Calculations on eta-MgZn2 (space group P63/mmc) with r2SCAN yield a magnesium electric field gradient (Vzz) of 0.30 ×10²¹ V/m², a quadrupole asymmetry parameter for magnesium of 0.00, an abs(CQ) for Mg of 1.43 MHz and a highest nuclear quadrupole resonance frequency of magnesium of 0.428 MHz.

With r2SCAN, we obtain for Sc5Re2C7 (space group Cmmm) a rhenium electric field gradient (Vzz) of -44.2 ×10²¹ V/m², a quadrupole asymmetry parameter for rhenium of 0.58, an abs(CQ) for Re of 2071 MHz and a highest nuclear quadrupole resonance frequency of rhenium of 587 MHz.

With r2SCAN+rVV10, we obtain for Tl4GeCl6 (space group Cc) a germanium electric field gradient (Vzz) of -11.1 ×10²¹ V/m², a quadrupole asymmetry parameter for germanium of 0.30, an abs(CQ) for Ge of 52.4 MHz and a highest nuclear quadrupole resonance frequency of germanium of 8.67 MHz.

Calculations on Zn7Sb2O12 (space group C2/c) with r2SCAN yield an antimony electric field gradient (Vzz) of -5.93 ×10²¹ V/m², a quadrupole asymmetry parameter for antimony of 0.28, an abs(CQ) for Sb of 77.9 MHz and a highest nuclear quadrupole resonance frequency of antimony of 23.0 MHz.

Calculations on Mg2Zn11 (space group Pm-3) with r2SCAN yield a magnesium electric field gradient (Vzz) of 0.94 ×10²¹ V/m², a quadrupole asymmetry parameter for magnesium of 0.87, an abs(CQ) for Mg of 4.50 MHz and a highest nuclear quadrupole resonance frequency of magnesium of 1.22 MHz.

Calculations on YScAu2Ga2 (space group P-3m1) with r2SCAN yield an yttrium electric field gradient (Vzz) of -2.66 ×10²¹ V/m², a quadrupole asymmetry parameter for yttrium of 0.00, a scandium electric field gradient (Vzz) of 0.93 ×10²¹ V/m², a quadrupole asymmetry parameter for scandium of 0.00, an abs(CQ) for Sc of 4.97 MHz and a highest nuclear quadrupole resonance frequency of scandium of 1.06 MHz.

Calculations on Sr2PtRuO6 (space group C2/m) with r2SCAN yield a strontium electric field gradient (Vzz) of -6.24 ×10²¹ V/m², a quadrupole asymmetry parameter for strontium of 0.51, an abs(CQ) for Sr of 46.0 MHz, a highest nuclear quadrupole resonance frequency of strontium of 7.50 MHz, a ruthenium electric field gradient (Vzz) of -15.6 ×10²¹ V/m² and a quadrupole asymmetry parameter for ruthenium of 0.14.

With r2SCAN, we obtain for Ba2AgGe2Si (space group Fmmm) a silicon electric field gradient (Vzz) of 2.02 ×10²¹ V/m² and a quadrupole asymmetry parameter for silicon of 0.42.

With r2SCAN, we obtain for Sr2Ag2NpS5 (space group C2/m) a silver electric field gradient (Vzz) of 7.74 ×10²¹ V/m², a quadrupole asymmetry parameter for silver of 0.59, a strontium electric field gradient (Vzz) of 3.82 ×10²¹ V/m², a quadrupole asymmetry parameter for strontium of 0.21, an abs(CQ) for Sr of 28.2 MHz and a highest nuclear quadrupole resonance frequency of strontium of 4.68 MHz.

With r2SCAN, we obtain for La3O4Te (space group P4/mmm) an oxygen electric field gradient (Vzz) of -1.03 ×10²¹ V/m², a quadrupole asymmetry parameter for oxygen of 0.56, an abs(CQ) for O of 0.639 MHz, a highest nuclear quadrupole resonance frequency of oxygen of 0.182 MHz, a tellurium electric field gradient (Vzz) of -54.1 ×10²¹ V/m² and a quadrupole asymmetry parameter for tellurium of 0.00.

Calculations on RbBiMgSe3 (space group P21/m) with r2SCAN+rVV10 yield a rubidium electric field gradient (Vzz) of -1.38 ×10²¹ V/m², a quadrupole asymmetry parameter for rubidium of 0.56, an abs(CQ) for Rb of 4.47 MHz, a highest nuclear quadrupole resonance frequency of rubidium of 2.35 MHz, a bismuth electric field gradient (Vzz) of -12.8 ×10²¹ V/m² and a quadrupole asymmetry parameter for bismuth of 0.17.

Calculations on MgAgGa2 (space group C2/c) with r2SCAN yield a gallium electric field gradient (Vzz) of 4.70 ×10²¹ V/m², a quadrupole asymmetry parameter for gallium of 0.94, an abs(CQ) for Ga of 19.5 MHz and a highest nuclear quadrupole resonance frequency of gallium of 11.1 MHz.

With r2SCAN, we obtain for LiAc2IrO6 (space group P21/c) a lithium electric field gradient (Vzz) of 0.03 ×10²¹ V/m², an actinium electric field gradient (Vzz) of -14.8 ×10²¹ V/m² and a quadrupole asymmetry parameter for actinium of 0.38.

With r2SCAN+rVV10, we obtain for Sr5Ag2N (space group Fmmm) a silver electric field gradient (Vzz) of 7.69 ×10²¹ V/m², a quadrupole asymmetry parameter for silver of 0.94, a nitrogen electric field gradient (Vzz) of -0.47 ×10²¹ V/m², a quadrupole asymmetry parameter for nitrogen of 0.64, an abs(CQ) for N of 0.232 MHz and a highest nuclear quadrupole resonance frequency of nitrogen of 0.211 MHz.

With r2SCAN+rVV10, we obtain for CsYbS2 (space group P63/mmc) a cesium electric field gradient (Vzz) of -18.6 ×10²¹ V/m², a quadrupole asymmetry parameter for cesium of 0.00, an abs(CQ) for Cs of 1.55 MHz, a highest nuclear quadrupole resonance frequency of cesium of 0.331 MHz, a sulfur electric field gradient (Vzz) of 1.79 ×10²¹ V/m² and a quadrupole asymmetry parameter for sulfur of 0.09.

With r2SCAN, we obtain for LiPrGe2 (space group Pnma) a lithium electric field gradient (Vzz) of -0.03 ×10²¹ V/m².

With r2SCAN, we obtain for Ba2Au4In2Al (space group I4/mmm) a barium electric field gradient (Vzz) of 1.12 ×10²¹ V/m², a quadrupole asymmetry parameter for barium of 0.00, an abs(CQ) for Ba of 6.41 MHz, a highest nuclear quadrupole resonance frequency of barium of 3.20 MHz, an indium electric field gradient (Vzz) of 0.14 ×10²¹ V/m² and a quadrupole asymmetry parameter for indium of 0.00.

Calculations on LaMgIrGe2 (space group I-4m2) with r2SCAN yield a lanthanum electric field gradient (Vzz) of -0.73 ×10²¹ V/m², a quadrupole asymmetry parameter for lanthanum of 0.00, an abs(CQ) for La of 3.64 MHz, a highest nuclear quadrupole resonance frequency of lanthanum of 0.780 MHz, a magnesium electric field gradient (Vzz) of 0.38 ×10²¹ V/m² and a quadrupole asymmetry parameter for magnesium of 0.00.

Calculations on Sc2ZrCu4Si4 (space group Immm) with r2SCAN yield a scandium electric field gradient (Vzz) of 1.34 ×10²¹ V/m², a quadrupole asymmetry parameter for scandium of 0.07, an abs(CQ) for Sc of 7.11 MHz, a highest nuclear quadrupole resonance frequency of scandium of 1.52 MHz, a zirconium electric field gradient (Vzz) of 3.71 ×10²¹ V/m² and a quadrupole asymmetry parameter for zirconium of 0.01.

With r2SCAN, we obtain for Ba2AgPtO6 (space group I4/m) a silver electric field gradient (Vzz) of -4.60 ×10²¹ V/m², a quadrupole asymmetry parameter for silver of 0.02, a barium electric field gradient (Vzz) of -9.36 ×10²¹ V/m², a quadrupole asymmetry parameter for barium of 0.01, an abs(CQ) for Ba of 53.4 MHz and a highest nuclear quadrupole resonance frequency of barium of 26.7 MHz.

With r2SCAN, we obtain for SrMg2Au2 (space group P4/mmm) a strontium electric field gradient (Vzz) of 2.72 ×10²¹ V/m², a quadrupole asymmetry parameter for strontium of 0.00, an abs(CQ) for Sr of 20.1 MHz, a highest nuclear quadrupole resonance frequency of strontium of 3.35 MHz, a magnesium electric field gradient (Vzz) of 1.35 ×10²¹ V/m² and a quadrupole asymmetry parameter for magnesium of 0.57.

With r2SCAN, we obtain for Sc3HfRh4 (space group R-3m) a hafnium electric field gradient (Vzz) of -0.42 ×10²¹ V/m², a quadrupole asymmetry parameter for hafnium of 0.00, an abs(CQ) for Hf of 34.3 MHz and a highest nuclear quadrupole resonance frequency of hafnium of 7.34 MHz.

Calculations on C13H14Cl2SiZr (space group P-1) with r2SCAN+rVV10 yield a zirconium electric field gradient (Vzz) of -2.77 ×10²¹ V/m², a quadrupole asymmetry parameter for zirconium of 0.97, an abs(CQ) for Zr of 11.8 MHz, a highest nuclear quadrupole resonance frequency of zirconium of 3.14 MHz, a silicon electric field gradient (Vzz) of -2.30 ×10²¹ V/m² and a quadrupole asymmetry parameter for silicon of 0.62.

With r2SCAN, we obtain for Sc2AlB6 (space group Pbam) an aluminum electric field gradient (Vzz) of -1.35 ×10²¹ V/m², a quadrupole asymmetry parameter for aluminum of 0.23, an abs(CQ) for Al of 4.80 MHz and a highest nuclear quadrupole resonance frequency of aluminum of 1.43 MHz.